Simulation summary

* CaMg4Pd2 [P42/mnm], Al substituting for Mg, 1 in 16: HSE06 electronic DOS in a window of about ±0.4 eV centered on the Fermi energy 0.354 states/eV per atom
* Mg6YAg4 [P-6m2], neutral Ag vacancy (9-fold site), 33-atom cell: LDA electronic DOS in a window of about ±0.4 eV centered on the Fermi energy 0.446 states/eV per atom